DFT results

Q: What does rev-vdW-DF2//r2SCAN+rVV10 give for the reaction C (second layer) + Si (top layer) → C (top layer) + Si (second layer) (direct exchange between the top two layers; the two bonded atoms swap places directly, with no adatom or vacancy to help) on hydrogen-terminated Si(001)-2×1 surface, in-plane strain −1.5% (positive = tensile) (surface cell area 2.29 nm²) (remark: not checked against measurements)?
A: The reaction energy is -0.27 eV.

Task: estimate the optB88-vdW//rev-vdW-DF2 result for the surface reaction WBr2* + H* → WBr* + HBr* on the Si-terminated (112) surface of tetragonal WSi2 (remark: this method puts whole depositions too far uphill).
Answer: reaction energy (each species adsorbed separately) 1.59 eV